Relaxed structures from a DFT study of the gas-phase ligand exchange Pt(CH2CHCH2)2 + Ga(CH3)3 → Pt(CH2CHCH2)(CH3) + Ga(CH2CHCH2)(CH3)2

They can include metastable forms and fragments. Learned potentials proposed many of the starting structures.

The reactants' complex (9 C, 1 Ga, 19 H and 1 Pt atoms, singlet), relaxed in ωB97X-D3(BJ):
30
pbc="F F F"
Pt 0.383 0.144 -1.209
C -0.972 1.803 -1.343
H -0.569 2.387 -2.178
H -1.273 2.384 -0.47
C -1.662 0.581 -1.604
H -2.346 0.2 -0.839
C -1.212 -0.312 -2.608
H -0.818 0.076 -3.555
H -1.652 -1.31 -2.653
C 2.274 0.797 -0.434
H 2.375 1.253 0.551
H 2.697 1.376 -1.264
C 2.239 -0.627 -0.512
H 2.155 -1.194 0.421
C 1.93 -1.284 -1.728
H 1.735 -2.359 -1.705
H 2.309 -0.892 -2.679
Ga -0.439 -0.13 1.428
C 1.1 0.195 2.645
H 1.373 1.261 2.688
H 2.012 -0.39 2.449
H 0.756 -0.082 3.658
C -0.871 -2.001 0.905
H 0.009 -2.572 0.571
H -1.277 -2.514 1.796
H -1.635 -2.064 0.114
C -1.931 1.133 1.795
H -1.582 2.176 1.859
H -2.788 1.095 1.105
H -2.318 0.87 2.796
